optB88-vdW run on orthorhombic La2PdCu3Sn4 in C222, Sn-site Ge (Ge_Sn) (site 2 of 3), on 1 of 12 sublattice sites (remark: doubtful: it includes the strain energy of another functional's geometry) finished: substitution energy = -0.12 eV
vdW-DF3-opt1 run on Ca2CuO3 in Immm, In substituting for Cu, 1 in 5 (remark: doubtful: it includes the strain energy of another functional's geometry) finished: substitution energy = 0.60 eV
SevenNet-0 (machine-learned potential) run on stannite Cu2CdSiTe4 in I-42m, Re substituting for Cd, 1 in 4 finished: substitution energy = 2.60 eV
N12 run on wurtz-stannite AgCd2GaS4, Ga-site Ti (Ti_Ga), on 1 of 4 sublattice sites (remark: doubtful: it includes the strain energy of another functional's geometry) finished: substitution energy = -0.34 eV